Simulation summary

hexagonal Na$_3$Sr$_3$Sb$_2$Bi(10$\bar{1}$0) surface (P$\bar{6}$2m), 21.3 Å film / r2SCAN+D4 / ionization energy 2.89 eV
Mg2Nb2O7 (C2/m), (010) surface, 13.1 Å film / r2SCAN+rVV10 / ionization energy 7.33 eV
monoclinic InAl$_2$Sb$_3$(010) surface (Cc), 13.3 Å film / WC / ionization energy 4.66 eV
hexagonal YScCS(11$\bar{2}$0) surface (P6$_3$mc), 8.9 Å film / optPBE-vdW / ionization energy 4.06 eV
BaSrSi (Pnma), (100) surface, 16.8 Å film / DFT-LDA / ionization energy 0.78 eV
SnZnSSe, freestanding sheet / r2SCAN meta-GGA (remark: doubtful) / ionization energy 5.87 eV
tetragonal Pb$_2$Sn$_2$SSe$_3$(110) surface (P4mm), 14.9 Å film / HSE06 hybrid DFT / ionization energy 4.17 eV
tetragonal YScInN$_3$(100) surface (P4/nmm), 8.3 Å film / r2SCAN meta-GGA / ionization energy 3.66 eV
tetragonal Cu$_2$AlBS$_4$(100) surface (I$\bar{4}$), 7.6 Å film / r2SCAN+rVV10 / ionization energy 5.70 eV
rhombohedral zinc metasilicate(11$\bar{2}$0) surface (R3m), 6.3 Å film / DFT (PBEsol) / ionization energy 6.50 eV
CaPb$_2$Br$_6$, neutral vacant Br site (Va$_\text{Br}$) (next to 1 Ca and 2 Pb) in a sheet, 27-atom cell / WC (remark: doubtful) / ionization energy 4.82 eV
HfSnO$_4$, slab model of the (001) surface, about 10 Å thick (on the ordered crystal's own axes), with S for the outermost O / HSEsol / ionization energy 7.31 eV
trigonal MgZn$_2$SSe$_2$(11$\bar{2}$0) surface (P3m1), 6.0 Å film / HSEsol / ionization energy 6.51 eV
monoclinic In$_2$AlAs$_2$Sb(010) surface (Cm), 6.5 Å film / DFT-LDA / ionization energy 5.07 eV
monoclinic In$_3$Ga$_2$PAs$_4$(010) surface (Cm), 6.2 Å film / optPBE-vdW / ionization energy 5.19 eV
BaScAuSe3 (P21/m), (010) surface, 10.2 Å film / HISS / ionization energy 5.68 eV